First-principles data

Within ωB97X-D3(BJ), gaseous GeH2F⁺ (singlet, cation of: fluorogermyl radical) is found to have a harmonic wave number ν̃ of vibration 1 of 6 in order of increasing energy of 596 cm-1, a harmonic wave number ν̃ of vibration 2 of 6 in order of increasing energy of 699 cm-1, a harmonic wave number ν̃ of vibration 3 of 6 in order of increasing energy of 810 cm-1, a harmonic wave number ν̃ of vibration 4 of 6 in order of increasing energy of 844 cm-1, a harmonic wave number ν̃ of vibration 5 of 6 in order of increasing energy of 2257 cm-1 and a harmonic wave number ν̃ of vibration 6 of 6 in order of increasing energy of 2319 cm-1.
C on Al's site next to C on Al's site in alpha-Al2O3 in R-3c (charge -4, C1 symmetry, local vibrational mode: the 2nd highest of 5, shared by the defect's C and C) was studied in HSE06 at r2SCAN's lattice (remark: its lab check passed, but had no case like this), where its vibrational frequency in the harmonic approximation equals 1418 cm-1.
Within r2SCAN+rVV10, the band of the antisymmetric deformation of CH3 bonded to N (12 modes per cell) at the reacting site after the step O-H* + Hf(NMe2)4 → O-Hf(NMe2)3* + HNMe2 on Ge(100)-(2×1) with 0.5 ML OH and 0.5 ML H (one of each on every dimer, OH all on one side of the row) (1.3 nm² per periodic cell) (remark: the product may have lower forms) is found to have an ω_harm (intensity-weighted mean) of 1480 cm-1 and a harmonic wavenumber with deuterium substituted for hydrogen of 1064 cm-1.
The band of the antisymmetric deformation of CH3 bonded to C (2 modes per cell) at the reacting site after the step EtSH → SEt* + H* (EtSH dissociates at a bond to H) on bare Cu(111) (0.9 nm² cell) was studied in DFT (PBEsol) (remark: such values missed their lab check in r2SCAN+rVV10; the product may have lower forms), where its ω_harm (intensity-weighted mean) equals 1396 cm-1.
Within RPBE at r2SCAN's lattice, B at an interstitial site in monoclinic HfO₂ (charge +1, C1 symmetry, local vibrational mode: the 2nd highest of 2, an asymmetric O-B-O stretch) (remark: its lab check passed, but had no case like this) is found to have a vibrational frequency in the harmonic approximation of 989 cm-1.
A gain peak (mostly the antisymmetric C-H stretch of CH3 bonded to N; the lower in wavenumber of 2 such) in the infrared difference spectrum (after less before, reacting groups only, field normal to the surface, 20 cm-1 line width) of the step O-H* + O-Hf(NEtMe)3* → (O)2Hf(NEtMe)2* + HNEtMe (earlier: Hf(NEtMe)4 binds at O-H and loses NEtMe as HNEtMe) on amorphous SiO₂ surface with 4.1 OH groups per nm² (1.5 nm² per periodic cell) was studied in r2SCAN+rVV10 (remark: such values missed their lab check in r2SCAN+rVV10; one small patch, and a learned potential made the glass; the product may have lower forms), where its vibrational frequency in the harmonic approximation equals 2992 cm-1.
Within HSE06 at r2SCAN's lattice, the vacancy-H pair (v_N–Hᵢ) in beta-Si₃N₄ (charge -2, Cs symmetry, local vibrational mode: the only one, mainly a stretch of Si-H) is found to have a vibrational frequency in the harmonic approximation of 1888 cm-1.
The band of the antisymmetric C-H stretch of CH3 bonded to Si (2 modes per cell) at the reacting site after the step SiH3CH3(g) → SiH2CH3* + H* (at the two atoms of one dimer (bare Si and bare Ge)) on clean Si(001)-2×1 (2.4 nm² cell) was studied in rev-vdW-DF2 (remark: the product may have lower forms), where its ω_harm (intensity-weighted mean) equals 3009 cm-1.
The N-H pair (N_O–Hᵢ) in B1 MgO (charge 0, C3v symmetry, local vibrational mode: the highest of 2, mainly a stretch of N-H) was studied in RPBE at r2SCAN's lattice, where its vibrational frequency in the harmonic approximation equals 3368 cm-1.
Within RPBE at r2SCAN's lattice, the N-N pair (N_C–Nᵢ) in 4H-SiC (4H polytype, charge 0, Cs symmetry, local vibrational mode: the 3rd highest of 5) is found to have a vibrational frequency in the harmonic approximation of 1002 cm-1.
gaseous H2S2⁺ (doublet, cation of: disulfane) was studied in ωB97X-D3(BJ), where its harmonic wave number ν̃ of vibration 1 of 6 in order of increasing energy equals 519 cm-1, its harmonic wave number ν̃ of vibration 2 of 6 in order of increasing energy equals 652 cm-1, its harmonic wave number ν̃ of vibration 3 of 6 in order of increasing energy equals 808 cm-1, its harmonic wave number ν̃ of vibration 4 of 6 in order of increasing energy equals 1078 cm-1, its harmonic wave number ν̃ of vibration 5 of 6 in order of increasing energy equals 2682 cm-1 and its harmonic wave number ν̃ of vibration 6 of 6 in order of increasing energy equals 2686 cm-1.
Within HSE06 at r2SCAN's lattice, P on Ga's site in beta-Ga2O3 in C2/m (charge +2, at a 4-fold site of Ga, Cs symmetry, local vibrational mode: the highest of 4) (remark: its lab check passed, but had no case like this) is found to have a vibrational frequency in the harmonic approximation of 1029 cm-1.
Within rev-vdW-DF2, the band of the antisymmetric C-H stretch of CH3 bonded to C (2 modes per cell) at the reacting site after the step EtSH → SEt* + H* (EtSH dissociates at a bond to H) on adsorbate-free Co(0001) (0.8 nm² per periodic cell) (remark: such values missed their lab check in r2SCAN+rVV10; the product may have lower forms) is found to have an ω_harm (intensity-weighted mean) of 2996 cm-1.
Within ωB97X-D3(BJ), gaseous FeBr2⁻ (quartet, anion of: iron dibromide) is found to have a harmonic wave number ν̃ of vibration 1 of 4 in order of increasing energy of 77 cm-1, a harmonic wave number ν̃ of vibration 2 of 4 in order of increasing energy of 77 cm-1, a harmonic wave number ν̃ of vibration 3 of 4 in order of increasing energy of 176 cm-1 and a harmonic wave number ν̃ of vibration 4 of 4 in order of increasing energy of 328 cm-1.
gaseous BF2Br⁻ (doublet, anion of: bromodifluoroborane) was studied in ωB97X-D3(BJ) (remark: the ion is at best metastable), where its harmonic wave number ν̃ of vibration 1 of 6 in order of increasing energy equals 219 cm-1, its harmonic wave number ν̃ of vibration 2 of 6 in order of increasing energy equals 236 cm-1, its harmonic wave number ν̃ of vibration 3 of 6 in order of increasing energy equals 492 cm-1, its harmonic wave number ν̃ of vibration 4 of 6 in order of increasing energy equals 532 cm-1, its harmonic wave number ν̃ of vibration 5 of 6 in order of increasing energy equals 980 cm-1 and its harmonic wave number ν̃ of vibration 6 of 6 in order of increasing energy equals 1126 cm-1.
Within DFT (r2SCAN), the Li-H pair (Li_Ga–Hᵢ) in wurtzite GaN in P6₃mc, #186 (charge -1, C3v symmetry, local vibrational mode: the 5th highest of 6, 2-fold degenerate, in a phonon gap) (remark: its lab check passed, but had no case like this) is found to have a vibrational frequency in the harmonic approximation of 407 cm-1 and a harmonic LVM frequency ω after D-for-H substitution at the defect of 399 cm-1.
Within DFT (r2SCAN), the Be-H pair (Be_C–Hᵢ) in diamond (C) (charge -1, Cs symmetry, local vibrational mode: the highest of 3) is found to have a vibrational frequency in the harmonic approximation of 2855 cm-1 and a harmonic LVM frequency ω after D-for-H substitution at the defect of 2093 cm-1.
The B-F pair (B_Si–F_O) in HfSiO₄ in I4₁/amd, #141 (charge 0, Cs symmetry, local vibrational mode: the highest of 3) was studied in HSE06 at r2SCAN's lattice (remark: its lab check passed, but had no case like this), where its vibrational frequency in the harmonic approximation equals 1236 cm-1.
The band of the torsion of SH bonded to Zn (mixed with the torsion of SH2 bonded to Zn; the lower in wavenumber of 2 such; one mode per cell) on zinc-blende ZnS(110) slab bearing two intact H₂S, one SH and one H for every three surface Zn atoms (1.2 nm² per periodic cell) was studied in r2SCAN+rVV10, where its vibrational frequency in the harmonic approximation equals 427 cm-1 and its harmonic wavenumber with deuterium substituted for hydrogen equals 312 cm-1.
Substitutional C on the S site in 2H-WS₂ in P6₃/mmc, #194 (2H polytype, at the measured lattice, charge 0, C3v symmetry, local vibrational mode: the 2nd highest of 2) was studied in RPBE, where its vibrational frequency in the harmonic approximation equals 632 cm-1.
gaseous InFI⁺ (singlet, cation of: fluoroiodoindium) was studied in ωB97X-D3(BJ), where its harmonic wave number ν̃ of vibration 1 of 4 in order of increasing energy equals 104 cm-1, its harmonic wave number ν̃ of vibration 2 of 4 in order of increasing energy equals 106 cm-1, its harmonic wave number ν̃ of vibration 3 of 4 in order of increasing energy equals 257 cm-1 and its harmonic wave number ν̃ of vibration 4 of 4 in order of increasing energy equals 712 cm-1.
Within ωB97X-D3(BJ), gaseous SF3 (name: sulfur trifluoride) is found to have a harmonic wave number ν̃ of vibration 1 of 6 in order of increasing energy of 145 cm-1, a harmonic wave number ν̃ of vibration 2 of 6 in order of increasing energy of 376 cm-1, a harmonic wave number ν̃ of vibration 3 of 6 in order of increasing energy of 480 cm-1, a harmonic wave number ν̃ of vibration 4 of 6 in order of increasing energy of 592 cm-1, a harmonic wave number ν̃ of vibration 5 of 6 in order of increasing energy of 733 cm-1 and a harmonic wave number ν̃ of vibration 6 of 6 in order of increasing energy of 876 cm-1.